## substrate-free Hf0.5Zr0.5O2 film 6 cation layers thick, cut parallel to the (001) plane of the monoclinic P21/c crystal, Hf and Zr alternating by plane, 2×1 in-plane cell, bare surfaces, substitutional Sm on Hf (2) and O vacancies (1) per 53 Å² cell, dopants in the subsurface cation layer at the face with the lower undoped vacuum level
one-shot HSE06 on r²SCAN+rVV10 orbitals and geometries results
remark: not checked against measurements
solution energy (taking up bixbyite Sm2O3 and giving off monoclinic HfO2): 0.576 eV per Sm